Calculated properties

We ran DFT-PBEsol on the band of the bend of SiH bonded to three Si (8 modes per cell) at the reacting site after the step Si-H* + MoO2Cl2 → Si-MoO2Cl* + HCl on Si(110), with one H on each top Si atom (1.3 nm² cell) (remark: not checked against measurements; a dipole slope is far from the other methods'; the product may have lower forms) and found that its infrared intensity (per cell, field normal to the surface) is 2.9 km/mol. We ran DFT-PBEsol on the band of the O-H stretch of hydrogen-bonded OH bonded to Si (one mode per cell) at the reacting site before the step Hf-O-H* + SiH3(NiPr2) → Hf-O-SiH3* + HNiPr2 (earlier: HfCl4 binds at O-H and loses Cl as HCl, then H2O replaces the grafted group's Cl with OH, releasing HCl (three times)) on α-cristobalite SiO₂(101) surface with 4.9 single silanol groups per nm² (1.6 nm² per periodic cell) (remark: not checked against measurements; rough, from few k-points) and found that its infrared intensity (per cell, summed over both in-plane directions) is 1700 km/mol.